Calculated properties

- BaCdS2 (Pnma, no. 62), (001) surface plane, t_film = 6.9 Å: r²SCAN electron affinity 3.6 eV
- Ni4Cu3 (I4/mmm, no. 139): PBEsol+DMFT largest local d moment surviving at long times in the paramagnet 0.284 Bohr magnetons, instantaneous d-shell moment (maximum over sites) 1.013 Bohr magnetons, quasiparticle mass enhancement 2.108
- BeZnS2, (11-20)-oriented film, approx. thickness: 7 Å, orientation: {110} (parent cubic basis), substitution: O for outermost S: TASK electron affinity 2.0 eV
- Ru3NiAl6 (Amm2, no. 38): PBEsol formation enthalpy -0.6 eV/atom
- TaNi4Ga (C2/m, no. 12): MACE-MPA-0 (machine-learned potential) G_Hill 53.70 GPa, VRH Young's modulus 146.5 GPa, Hill-averaged Poisson ratio 0.364, polycrystalline longitudinal sound velocity 4.827 km s⁻¹, transverse elastic wave velocity in the polycrystal 2.234 km s⁻¹, Θ_D (elastic) 322.9 K
- VMo5Ge2 (P-4m2, no. 115), neutral Ge on the Mo site (Ge(Mo)) (next to 2 V), 32-site supercell: LDA N(E) within ~0.4 eV of E_F 0.569 states/eV per atom
- La2Rh2Pd (Immm, no. 71), (100) surface plane, t_film = 6.9 Å: r²SCAN+SOC N(E) within ~0.2 eV of E_F 0.779 states/eV per atom
- W2Rh3Co3 (P-6m2, no. 187), neutral W on the Rh site (W(Rh)), 24-site supercell: PBEsol N(E) within ~0.4 eV of E_F 0.859 states/eV per atom, degree of spin polarisation around E_F -0.84 %, total spin magnetic moment of the cell 1.058 Bohr magnetons, largest single-site spin moment (m_max) 0.173 Bohr magnetons
- Mn2Pd3Au6 (C2/m, no. 12), (100) surface plane, t_film = 8.6 Å: optPBE-vdW net spin moment 0.8 μB per atom
- Sr2Pd4As3 (I-4m2, no. 119): r²SCAN+D3(BJ)-ATM volume per atom 21 Å³ per atom
- PtSiSb (Pbca, no. 61), neutral Sb on the Pt site (Sb(Pt)), 24-atom supercell, referenced to the pure elements: PET-MAD-S 1.6 (machine-learned potential) formation energy E_f 3.8 eV
- HfSnTe4 (Cmc21, no. 36), Bi incorporated on the Te sublattice (Bi(Te)) (site 4 of 4), 1 in every 24 substituted: HSE06+D3(BJ) energy of substitution 1.0 eV
- TlHgGaF6 (P312, no. 149): SevenNet-l3i5 (machine-learned potential) G_Hill 8.59 GPa, VRH Young's modulus 23.41 GPa, c11 60.99 GPa, c12 44.68 GPa, c13 17.48 GPa, c33 24.19 GPa
- ordered SnPtS2.5Se1.5 (Pm, no. 6), Sb incorporated on the S sublattice (Sb(S)) (site 2 of 5), 1 in every 10 substituted: HSE06+D3(BJ) calculated HOMO-LUMO gap 0.000 eV
- rock-salt YN (Fm-3m, no. 225), La incorporated on the Y sublattice (La(Y)), 1 in every 27 substituted: r²SCAN calculated largest spacing between adjacent energy levels near the Fermi level 0.585 eV, calculated HOMO-LUMO gap 0.585 eV; vs expt.: undoped YN (Fm-3m): band gap = 1.5 eV
- Ta3Sn (Pm-3n, no. 223), Ru incorporated on the Sn sublattice (Ru(Sn)), 1 in every 8 substituted: r²SCAN energy of substitution -0.4 eV
- InGa5As3Sb3 (Pmm2, no. 25), neutral vacant Sb site (Va(Sb)) (site 3 of 3), 24-atom supercell, referenced to the pure elements: r²SCAN+D3(BJ)-ATM formation energy E_f 2.9 eV
- In5N2P3 (Cm, no. 8), (010) surface plane, t_film = 7.8 Å: HSE06 calculated E_gap 1.6 eV
- Pd5Ge (C2/m, no. 12), Pt incorporated on the Pd sublattice (Pt(Pd)) (next to 2 Ge and 9 Pd), 1 in every 30 substituted: BEEF-vdW (remark: doubtful: it includes the strain energy of another functional's geometry) energy of substitution 0.1 eV
- ordered CaGe0.5Si0.5N2 (I-4, no. 82), Bi incorporated on the Si sublattice (Bi(Si)), 1 in every 4 substituted: SOGGA (remark: doubtful: it includes the strain energy of another functional's geometry) energy of substitution 6.6 eV
- Ga2AlB2As5 (Cm, no. 8), (010) surface plane, t_film = 3.7 Å: HSE06 calculated smallest valence-to-conduction band gap at the same k-point 2.195 eV
- GaAlS2Se (Cm), Cd substituting for Al, 1 in 6: PBEsol energy of substitution 1.9 eV
- AmCl3 (P63/m, no. 176), (0001) surface plane, t_film = 4.1 Å: HSE03 ionisation energy 7.8 eV
- Mn2Ta2O7 (C2/m, no. 12): r²SCAN (remark: not the ground state) net spin moment 0.9 μB per atom